First-principles data

Within PW6B95-D3(BJ)//ωB97X-D3(BJ), gaseous IrH(acac)Cl (acac: acetylacetonate) is found to have a relative energy of the triplet state (singlet taken as zero) of 32.5 kJ mol⁻¹.

Within r2SCAN-D4//PBE0-D3(BJ), gaseous Zr(NMe2)2 (remark: a ground state's spin is unsure) is found to have a triplet energy relative to the singlet state of -2.6 kJ mol⁻¹.

gaseous PtI4 was studied in ωB97M(2)//PBE0-D3(BJ) (remark: the program warned about an electronic state; a species has a lower, rearranged form), where its triplet energy relative to the singlet state equals 3.9 kJ mol⁻¹.

gaseous PtO(CH3)2(cod) (cod: 1,5-cyclooctadiene) was studied in PW6B95-D3(BJ)//ωB97X-D3(BJ) (remark: a species has a lower, rearranged form), where its relative energy of the triplet state (singlet taken as zero) equals 41.7 kJ mol⁻¹.

gaseous RhCp(CO) was studied in r2SCAN-D4//ωB97X-D3(BJ), where its relative energy of the triplet state (singlet taken as zero) equals -1.4 kJ mol⁻¹.

gaseous Ru(allyl)2 was studied in PBE0-D3(BJ) (remark: a ground state's spin is unsure), where its triplet energy relative to the singlet state equals 2.8 kJ mol⁻¹.

gaseous Rh(SiCl3)Cl2 was studied in PBE0-D3(BJ)//ωB97X-D3(BJ) (remark: a ground state's spin is unsure), where its relative energy of the triplet state (singlet taken as zero) equals -2.1 kJ mol⁻¹.

Within r2SCAN-D4//ωB97X-D3(BJ), gaseous Ni(SiHCl2)Cp (remark: a ground state's spin is unsure) is found to have a relative energy of the triplet state (singlet taken as zero) of 27.9 kJ mol⁻¹.

Within PBE0-D3(BJ), gaseous Ni(tfac)2 (tfac: trifluoroacetylacetonato) (remark: a ground state's spin is unsure) is found to have a triplet energy relative to the singlet state of -0.9 kJ mol⁻¹.

Within PBE0-D3(BJ), gaseous TaF3 is found to have a triplet energy relative to the singlet state of 36.5 kJ mol⁻¹.

gaseous CoHI(CO)2(NO) was studied in r2SCAN-D4//ωB97X-D3(BJ) (remark: spin-contaminated), where its relative energy of the triplet state (singlet taken as zero) equals 118.4 kJ mol⁻¹.

gaseous [V(NH2)4]2 was studied in PBE0-D3(BJ) (remark: a ground state's spin is unsure), where its triplet energy relative to the singlet state equals 0.6 kJ mol⁻¹.